Calculated properties

With DFT-r2SCAN, we obtain for CeHf<sub>2</sub>N<sub>4</sub> (Cmcm) a L* value of 70, an a* (CIELAB colour) of -2, a b* of 13 and a C* value in CIELAB color space of 13.